Simulation summary

| Crystal | Space group | System | Theory | Bond distance r_Cu–Li (bond with the largest elongation, ε_tensile = 0%) [Å] | Bond distance r_Cu–Li (bond with the largest elongation, ε_tensile = 1%) [Å] | Bond distance r_Cu–Li (bond with the largest elongation, ε_tensile = 2.5%) [Å] | Bond distance r_Cu–Li (bond with the largest elongation, ε_tensile = 5%) [Å] | Bond distance r_Cu–Li (bond with the largest elongation, ε_tensile = 6.2%) [Å] | Bond distance r_Cu–Li (bond with the largest elongation, ε_tensile = 7.5%) [Å] |
|---|---|---|---|---|---|---|---|---|---|
| copper (Cu) | Fm-3m | ordered Li-for-Cu substitution (1 per 16 Cu sites), neutral Cu15Li cell of symmetry Im-3m, in tension along [110], other stresses relaxed | r²SCAN | 2.535 | 2.563 | 2.604 | 2.671 | 2.703 | 2.735 |